Simulation summary

1. MnCo2ZnN (#123): r²SCAN interband ε2 at 0.5 eV 27, interband ε2 at 0.75 eV 31, interband ε2 at 1 eV 24, interband ε2 at 1.25 eV 17, interband ε2 at 1.5 eV 15, interband ε2 at 2 eV 15